{"formula": "α-SnO", "case": "nanosheet, 3-layer slab", "expt.": "SnO (P4/nmm): electron affinity 3.8 eV (printed film about 4 nm thick, UPS)", "xc": "PBEsol+D3(BJ)", "electron affinity χ [eV]": 3.80}
{"formula": "rock-salt LiH", "case": "(110)-oriented surface, 5.7 Å slab", "xc": "hybrid DFT (HSE06)", "electron affinity χ [eV]": 0.88}
{"formula": "Ga2Te5", "sg": "I4/m", "case": "(100) surface, 7.9 Å film", "xc": "DFT-LDA", "electron affinity χ [eV]": 4.35}
{"formula": "wurtzite AlP", "sg": "No. 186", "case": "(10-10)-oriented surface, 10.0 Å slab", "xc": "hybrid DFT (HSE06)", "electron affinity χ [eV]": 3.61}
{"formula": "HfSiO4", "sg": "No. 65", "case": "(010)-oriented surface, 13.0 Å slab", "xc": "DFT (r2SCAN)", "electron affinity χ [eV]": 5.32}
{"formula": "hafnium zirconium sulfide Hf2ZrS6", "case": "nanosheet", "xc": "DFT (PBEsol)", "electron affinity χ [eV]": 5.26}
{"formula": "GaAl4As5", "sg": "Imm2", "case": "(100) surface, 4.0 Å film", "xc": "DFT-LDA", "electron affinity χ [eV]": 3.95}
{"formula": "cadmium lead oxide CdPbO2", "sg": "No. 11", "case": "(010)-oriented surface, 4.0 Å slab", "xc": "DFT (PBE)", "electron affinity χ [eV]": 2.74}
{"formula": "alpha-cristobalite GeO2", "sg": "No. 92", "case": "(001)-oriented surface, 5.4 Å slab", "xc": "PBE+D3(BJ)", "electron affinity χ [eV]": 5.56}
{"formula": "copper indium selenide CuInSe2", "sg": "No. 160", "case": "(11-20)-oriented surface, 6.1 Å slab", "expt.": "CuInSe2 (chalcopyrite, I-42d): electron affinity 4.58 eV (300 K)", "xc": "DFT (PBE)", "electron affinity χ [eV]": 4.64}
{"formula": "magnesium oxide MgO", "case": "thin film exposing the (001) face, thickness t ≈ 8 Å", "xc": "DFT (PBEsol)", "electron affinity χ [eV]": 1.58}
{"formula": "MoWS2Se2", "sg": "No. 8", "case": "nanosheet, 2-layer slab", "xc": "TPSS", "remark": "doubtful", "electron affinity χ [eV]": 3.95}
{"formula": "ZnInAlO4", "sg": "R3m", "case": "(11-20) surface, 6.6 Å film", "xc": "hybrid DFT (HSE06)", "electron affinity χ [eV]": 3.97}
{"formula": "magnesium zinc oxide Mg3Zn2O5", "sg": "No. 71", "case": "(001)-oriented surface, 15.1 Å slab", "xc": "DFT (PBE)", "electron affinity χ [eV]": 4.48}
{"formula": "zinc-blende GaP", "sg": "No. 216", "case": "(110)-oriented surface, 3.9 Å slab", "expt.": "electron affinity 3.45 eV (single crystal, (110) face, cleaved surface, approximate preliminary value, photoemission)", "xc": "DFT-LDA", "electron affinity χ [eV]": 4.00}
{"formula": "xenotime YPO4", "sg": "I41/amd", "case": "(110) surface, 7.3 Å film", "xc": "DFT-LDA", "electron affinity χ [eV]": 3.01}
{"formula": "SnGe4SeTe4", "sg": "No. 160", "case": "(11-20)-oriented surface, 8.4 Å slab", "xc": "DFT (PBEsol)", "electron affinity χ [eV]": 4.11}
{"formula": "Bi3SbS2Te4", "sg": "No. 8", "case": "(010)-oriented surface, 6.3 Å slab", "xc": "BLYP", "electron affinity χ [eV]": 3.94}
{"formula": "Pb5S3Se2", "sg": "No. 71", "case": "(010)-oriented surface, 12.2 Å slab", "xc": "DFT (PBE)", "electron affinity χ [eV]": 3.33}
{"formula": "HfGeO4", "sg": "No. 65", "case": "(100)-oriented surface, 13.2 Å slab", "xc": "HSE06@PBE", "electron affinity χ [eV]": 6.45}
{"formula": "TiCaO2Te", "sg": "No. 156", "case": "(11-20)-oriented surface, 5.5 Å slab", "xc": "DFT (r2SCAN)", "electron affinity χ [eV]": 3.50}
{"formula": "Zn2STe", "sg": "No. 160", "case": "(11-20)-oriented surface, 8.1 Å slab", "xc": "DFT (PBE)", "electron affinity χ [eV]": 3.53}
{"formula": "β-TaNO", "case": "(001)-oriented surface, 5.1 Å slab", "xc": "HSEsol", "electron affinity χ [eV]": 4.72}
{"formula": "AlScInYN4", "sg": "No. 8", "case": "(010)-oriented surface, 3.5 Å slab", "xc": "DFT (PBE)", "electron affinity χ [eV]": 2.51}